Calculated properties

Boltzmann equation in r²SCAN+rVV10 gives Mg$_{2}$CdS$_{3}$ [Cc, No. 9] a r2SCAN+rVV10 anisotropy ratio (max/min) of the lattice thermal conductivity at 300 K of 1.24, a minimum over directions of the lattice thermal conductivity (LTC) at 300 K using r²SCAN with a dispersion correction of 6.67 W/m-K, a mean relative phonon linewidth at 300 K (dispersion-corrected r2SCAN) of 1.2 % and a lattice thermal conductivity (κ$_{xx}$ + κ$_{yy}$ + κ$_{zz}$)/3 at 300 K (r2SCAN, BTE) of 7.46 W/m-K.

Boltzmann equation in r²SCAN+rVV10 predicts that InAsS$_{4}$ [P2/m, No. 10] (remark: without scattering by electrons) has a r2SCAN+rVV10 anisotropy ratio (max/min) of the lattice thermal conductivity at 300 K of 4.23, a lattice thermal conductivity along the least conductive direction at 300 K (BTE, r2SCAN) of 1.66 W/m-K and a lattice thermal conductivity (κ$_{xx}$ + κ$_{yy}$ + κ$_{zz}$)/3 at 300 K (r2SCAN, BTE) of 5.08 W/m-K.